First-principles data

Q: What does r2SCAN give for CaCoIn4 [No. 63]?
A: The average Bader volume per Ca atom is 15.1 Å³, the average Bader volume per Co atom is 17.4 Å³ and the average Bader volume per In atom is 26.1 Å³.

Task: estimate the r2SCAN+rVV10 result for Li(XeF2)3(AsF6) [No. 4].
Answer: average Bader volume per Li atom 2.7 Å³, average Bader volume per As atom 5.0 Å³, average Bader volume per Xe atom 32.5 Å³ and average Bader volume per F atom 15.6 Å³